First-principles data

At the B3LYP-D4/C-PCM level, the second intermediate in the aqueous cleavage of the Si-N bond of Si(NHSiH3)(OH)2-NHSiH3 (a cluster model of silicon nitride) by HF2⁻ with NH4⁺ (3 further explicit waters, etchant at 1 mol/L, its parts already together, associative path; at this point: adduct) shows a Si–N distance to the leaving group of 2.015 angstrom, a silicon–fluorine distance in the new bond of 1.713 angstrom and a ∠(new ligand–central atom–leaving group) of 176 deg.

At the B3LYP-D4/C-PCM level, the fourth transition state in the aqueous cleavage of the Si-N bond of Si(NHSiH3)F2-NHSiH3 (a cluster model of silicon nitride) by HF with HCl (3 further explicit waters, etchant at 1 mol/L, its parts already together, associative path; at this point: H transfer) shows a Si–N distance to the leaving group of 1.963 angstrom and a magnitude of the imaginary wavenumber of 432 1/cm.